Task: estimate the r2SCAN result for Tl4WO5 (space group I4/m, No. 87).
Answer: distance to the next valence band 0.72 eV